Calculated properties

* HgCd2S2Se (space group P3m1): vdW-DF-cx incompressibility 55 GPa
* MnFeCo3Pd3 (space group P4mm): PET-OMat-S (machine-learned potential) incompressibility 142 GPa
* WMoO4 (space group Cmmm): PET-OMAD-S (machine-learned potential) incompressibility 277 GPa
* NbCo3 (space group Pm-3m), constrained to the NbRu3 lattice: CHGNet 0.3.0 (machine-learned potential) incompressibility 67 GPa
* Th2BiPTe2 (space group P-4m2): SevenNet-0 (machine-learned potential) incompressibility 71 GPa
* PbNbO3 (space group Pm-3m): SevenNet-l3i5 (machine-learned potential) incompressibility 165 GPa
* RuCu (space group C2/m): MACE-MPA-0 (machine-learned potential) incompressibility 194 GPa
* wurtzite indium antimonide (space group P6_3mc): LDA incompressibility 47 GPa [experimental value: InSb (zincblende, F-43m): bulk modulus 46 GPa]
* PbMnI4 (space group R-3m): PBE+D3(BJ) incompressibility 16 GPa
* wurtzite gallium arsenide (space group P6_3mc): LAK incompressibility 66 GPa [experimental value: GaAs (phase not stated): bulk modulus 75.5 GPa (298 K, cubic, from single-crystal elastic constants)]
* MnFePtNi (space group Pmmm): PET-OMat-S (machine-learned potential) incompressibility 244 GPa
* HfCoPdSi2 (space group I-4m2): MACE-MPA-0 (machine-learned potential) incompressibility 187 GPa
* W4Ta3 (space group C2/m): MACE-MPA-0 (machine-learned potential) incompressibility 307 GPa
* Si3CO8 (space group C2): PBE incompressibility 34 GPa
* ZrWAl6 (space group C2/m): SevenNet-l3i5 (machine-learned potential) incompressibility 128 GPa
* GaBi (space group R-3m): PBE incompressibility 40 GPa